First-principles data

- DyVO3 [No. 14]: r²SCAN+U net moment without 4f moments 0.00 μB per formula unit